Simulation summary

We ran GGA-PBEsol on the (010) surface of CaMgC2N4 [C2/m] (3.4 Å film) and found that its surface energy is 0.5 J/m². When a rock-salt CaO(110) slab [Fm-3m] (6.8 Å film) is calculated with PBE+D3(BJ) (remark: doubtful: it includes the strain energy of another functional's geometry), the surface energy is 1.8 J/m². Measurements on CaO (Fm-3m) find a mean surface energy of 1.31 J/m² (296 K, total surface energy, heat of solution). When a rhombohedral Sb(10-11) slab (14.4 Å film) is calculated with PBE+D3(BJ), the surface energy is 0.5 J/m². When a NaCl-type CsBr(001) slab (3.6 Å film) is calculated with LDA, the surface energy is 0.2 J/m².